DFT results

thermal ALD of NiSi on Ni/Si-terminated NiSi(111) from Ni(dmap)2, then SiH4, doses: 10 Pa for 2 s then 100 Pa for 10 s, with 5 s purges, dmap: 1-dimethylamino-2-propoxide by a mean-field microkinetic model on r²SCAN+rVV10//rev-vdW-DF2 (worse than guessing on published processes) (remark: this model missed its lab check; the precursor already loosens a ligand as it lands; the model has no sink for the precursor's carbon, so any that stays limits growth; saturation is unsure, as dense layers rebuild the surface; no growth of NiSi, with solid SiO2 favoured; that may be false, as this functional puts deposition too far uphill) => net Ni growth per cycle at 100 °C 0.00 atoms/nm², net Si growth per cycle at 100 °C 0.00 atoms/nm²
amorphous HfO2 surface bearing 6.7 OH groups per nm², reaction [C4H9S]* + HfCp2Cl2 → Cl* + [C4H9S]Hf(C5H5)2Cl (HfCp2Cl2 = dichlorobis(cyclopentadienyl)hafnium) at a full inhibitor layer of butanethiol (bound by BuSH + OH* → C4H9S* + H2O; 3.3 per nm²), 10 Pa gas pressure, 1.19 nm² cell by transition-state theory on HSE06-D3(BJ)//r²SCAN+rVV10 (remark: not checked against measurements; an unconfirmed saddle; one patch of a glass that a learned potential made; the separated products may be too high; with estimated vibrations) => log10(net TOF / s⁻¹) at 150 °C, without competing reactions -4.4, log10(net TOF / s⁻¹) at 250 °C, without competing reactions -2.8, log10(net TOF / s⁻¹) at 350 °C, without competing reactions -2.3
adsorbate-free (111) surface of CoSi2 with Si/Co/Si as its top three atomic layers, surface Si atom (bonded to H, 3 Co and 2 Si; level with the adsorbate-free surface's top heavy atom) beside reacted H2 (split into 2 × H (on Co and Si)), areal coverage of 0.91 per square nanometer by r²SCAN on r²SCAN+rVV10 geometries (remark: other products may be lower) => ground-state Bader charge of Si 0.84 e, final-state partial charge on Si from Bader analysis, including the charge of the core hole -0.19 e
4H-silicon carbide (space group P63mc, no. 186), substitutional tantalum on the carbon site (Ta_C), Wyckoff 2a site, 4-fold coordinated by Si, mean neighbour distance 1.89 Å by r²SCAN with HSE06 band edges (remark: a further charge may be stable) => upper limit of the stable charge-state range 3 e, lowest thermodynamically stable charge state -1 e
H/Ge(111), reaction Cl(g) + H* → HCl(g) (abstraction by a radical) at a surface Ge atom, 1.25 nm² supercell by transition-state theory on r²SCAN+rVV10 (remark: this method missed its lab check on barriers) => log10 of the rate constant in s⁻¹ from the adsorbed state at 300 °C 10.4, log10 of the rate constant in s⁻¹ from the adsorbed state at 400 °C 10.9, log10 of the rate constant in s⁻¹ from the adsorbed state at 500 °C 11.2
SiO2(101) (α-cristobalite, single SiOH: 4.9 nm⁻²), O atom (in Cl2H2MoO2; bonded to H and Mo; one of 2 alike) of the adsorbed product of the step O-MoCl3(OH)* + H2O → O-MoCl2(OH)2* + HCl (earlier: MoCl5 binds at O-H and loses Cl as HCl, then H2O replaces the grafted group's Cl with OH, releasing HCl), areal coverage of 0.61 per square nanometer by r²SCAN+rVV10 (remark: the product may have lower forms) => O–H bond length 0.97 angstrom, O–Mo bond length 1.88 angstrom, height relative to the topmost heavy atom of the surface before adsorption 1.0 angstrom
O-vacancy defect in an a-In-Ga-O film composition of In:Ga = 1:2 (atomic), 6 sites averaged, 2 In and 1 Ga around the O site by HSE06 hybrid DFT (remark: a learned potential made the glass; not checked against measurements; the RPA puts such levels lower in energy; some of its traps are shallow in r2SCAN, and may ionise in a larger cell) => Ec − ε(0/+2) 0.41 eV, E_CBM − ε(+2/0), with any energy-lowering hop made in each charge state 0.12 eV, +2/0 transition level below the conduction band, with both charges kept at one site 0.44 eV
InGaZnO4 (space group P2/m), Tc on Ga's site, with its cations ordered, net spin 3 μB at charge +1 and 4 μB at charge 0 by HSE06 + one-dimensional multiphonon theory (remark: other routes probably dominate; such values missed their lab check badly, and real capture can be far faster) => σn (direct multiphonon, 300 K, q = +1) 9.2e-17 cm², σn (direct multiphonon, 150 K, q = +1) 2.7e-18 cm², σn (direct multiphonon, 450 K, q = +1) 4.5e-16 cm², electron capture coefficient Cn at 300 K by direct multiphonon capture, initial charge state +1 2.2e-09 cm³/s, activation energy of the electron capture cross-section near 300 K, charge state +1 0.12 eV, direct NMP hole capture cross section, 300 K, charge state 0 9e-23 cm²
NaTl (space group P63/mmc), r2SCAN structure by HSE06 + Boltzmann transport with a constant mean free path (remark: the same calculation in r2SCAN missed its lab check; so anisotropic that a polycrystal's value can lie far from the mean) => ordinary Hall coefficient for B ∥ a and ωcτ ≪ 1 at 295 K (RH < 0 for electrons) -91.7 ×10⁻¹⁰ m³/C, ordinary weak-field Hall coefficient at 295 K with the field along the c axis (negative for electron-like carriers) -19.1 ×10⁻¹⁰ m³/C, 295 K ordinary Hall coeff. (low field, avg. over directions, − for electrons, + for holes) -67.5 ×10⁻¹⁰ m³/C
SiCl2 on TiN(111) with surface NH groups at full coverage in the next nitrogen lattice positions, non-dissociative adsorption, θ = 1.08 nm⁻² by r²SCAN+rVV10 (remark: an idealized termination) => minimum Si-N distance between adsorbate Si and surface N 1.76 angstrom, d_min(H···Cl) for N-H···Cl hydrogen bonds donated by the surface 2.52 angstrom, largest Si-Cl bond length change upon adsorption 0.134 angstrom
gas-phase dissociative electron attachment e⁻ + InCl2(StBu) → InCl(StBu)⁻ + Cl by B2GP-PLYP-D3(BJ)//ωB97X-D3(BJ) (remark: not checked against measurements) => minimum energy thermochemically required for the reaction at 0 K 0.90 eV
H2O on an AlN(10-10) slab terminated by one NH2 per top Al atom and one H per top N atom, non-dissociative adsorption, θ = 1.08 nm⁻² by r²SCAN+rVV10 => slab deformation energy 0.32 eV, E(adsorbate in adsorbed geometry) − E(relaxed free adsorbate) 0.02 eV, interaction energy of the deformed adsorbate and surface -0.92 eV, nonlocal correlation contribution to the adsorption energy (dispersion) -0.11 eV, zero-point energy change upon adsorption (ΔZPE) 0.11 eV, ω_max of the adsorbate (harmonic) 3497 1/cm
gaseous SnMe3(iPr), name: isopropyltrimethyltin by binary-encounter-Bethe (BEB) theory on Hartree-Fock orbitals with an ωB97M-V threshold (remark: not checked against measurements) => 70 eV total electron ionisation (EI) cross-section 21.1 Å², 100 eV total electron ionisation (EI) cross-section 20.3 Å², 200 eV total electron ionisation (EI) cross-section 15.7 Å², 500 eV total electron ionisation (EI) cross-section 9.05 Å², 1000 eV total electron ionisation (EI) cross-section 5.44 Å²
missing oxygen atom in amorphous In-Ga-Zn oxide with In, Ga and Zn in the atomic ratio 1:1:4, 156-atom supercell, sample 1, EF at the CBM, referenced to ½O2 by r2SCAN meta-GGA (remark: a learned potential made the glass; not checked against measurements) => sum of the lowest formation energy and the long-range migration barrier, charge +2 3.55 eV
reaction CdBr2⁺(g) → CdBr(g) + Br⁺(g) by ωB97M-V//ωB97X-D3(BJ) (remark: not checked against measurements) => dissociation energy D_0 4.68 eV
the gas-phase dissociative electron attachment e⁻ + GaBr3 → GaBr2⁻ + Br by r²SCAN-D4//ωB97X-D3(BJ) (remark: not checked against measurements) => minimum energy thermochemically required for the reaction at 0 K 0.47 eV
cubic diamond (carbon), substitutional cadmium dopant (Cd_C), defect density 1e20 cm-3, +1 charge state, 3 unpaired spins, electron-phonon scattering not included by HSE06 (partly with r²SCAN force constants) + T-matrix and Boltzmann transport (remark: the same calculation in r2SCAN missed its lab check on dopants that give free carriers; leaves out scattering by the defect's spin or reorientation; from a small supercell, whose images affect the defect strongly) => average phonon-defect scattering rate at 4 THz 22 ns⁻¹, average phonon-defect scattering rate at 6 THz 210 ns⁻¹, average phonon-defect scattering rate at 8 THz 39 ns⁻¹, average phonon-defect scattering rate at 12 THz 47 ns⁻¹, average phonon-defect scattering rate at 16 THz 110 ns⁻¹, average phonon-defect scattering rate at 24 THz 120 ns⁻¹
C at the Σ3 (112)[1-10] symmetric tilt grain boundary in fcc Rh, interstitial, 5.65 solute atoms per nm² by r2SCAN meta-GGA (remark: the solute changed the boundary's structure) => d_min(C-Rh) 2.00 angstrom, q_Bader(C solute) -0.55 e, dilation normal to the GB plane relative to the clean GB 0.22 angstrom
clean molybdenum (110) surface, reaction MoCp2H2 → MoH(C5H5)2* + H* (MoCp2H2 = bis(cyclopentadienyl)dihydridomolybdenum) at a full inhibitor layer of acetic acid (bound by AcOH → C2H3O* + O* + ½ H2; 3.9 per nm²), surface cell area 1.54 nm² by r²SCAN+rVV10 (remark: not checked against measurements; a higher saddle may lie on the way; a spectator ligand has slipped on or left its metal) => transition-state level, with the zero of energy at the separated reactants -0.07 eV, activation barrier from the adsorbed state 0.05 eV, change in transition-state energy on inhibition, inhibited minus uninhibited, most favourable site on each surface 3.20 eV
gaseous RuMeF2⁻, triplet, anion of: difluoro(methyl)ruthenium by ωB97X-D3(BJ) => net Hirshfeld charge on the Ru atom 0.14 e, q_Hirshfeld(CH₃) -0.30 e, Hirshfeld charge on each F atom -0.42 e, Hirshfeld spin population on the Ru atom 1.79, methyl Hirshfeld spin population 0.01, per-atom F Hirshfeld spin population 0.10
ZnO (zinc oxide), nitrogen–nitrogen defect pair (N_O–N_O), charge state +1, total spin 1/2, approximate point group C1 by r²SCAN on HSE06 geometries (remark: this charge is never the stable one) => spin population summed over all N atoms 0.76 electrons, spin population summed over all O atoms 0.09 electrons, spin population summed over all Zn atoms 0.16 electrons
ordered Ga0.125Al0.875N (space group Cm, no. 8), substitutional phosphorus on the nitrogen site (P_N), ordered alloy, substitution at a 2a site surrounded by 3 aluminum and 1 gallium atoms, on average 1.91 Å away by HSE06 hybrid DFT => zero-phonon line for electron capture in charge state +1 4.36 eV, structural relaxation energy after a defect of charge +1 captures an electron 0.63 eV, mean phonon energy of the q → q − 1 electron-capture transition with q = +1 70 meV, lower bound on the Huang–Rhys factor S for electron capture in charge state +1 9.0, classical CC-diagram barrier to nonradiative electron trapping by a defect of charge +1 5.51 eV, luminescence band maximum for radiative capture of an electron by the defect with charge +1 3.73 eV
O(2×2)/Ru(0001) (θ = 0.25 ML, hcp hollow), reaction ZnEt2 → ZnEt* + Et* (dissociative adsorption), 1.01 nm² supercell by r²SCAN+rVV10 => ZPE correction to the reaction energy, separated reactants → product 0.01 eV
substrate-free ZrO2 film with a thickness of 8 cation layers, cut parallel to the (011) plane of the polar Pca21 crystal, polar c axis, 38 Å² surface cell with 4 H2O adsorbed per face and 1 H⁺ moved from the P+ face to the P− face by r²SCAN+rVV10 (remark: not checked against measurements) => mean Bader charge of H2O bound to no cations (at the polarization's negative face) 0.00 e, mean metal–H2O distance for H2O bonded to 1 metal atom at the negative polar face 2.42 angstrom, average QTAIM charge of H2O with 1 cation neighbor at the surface with negative polarization charge -0.01 e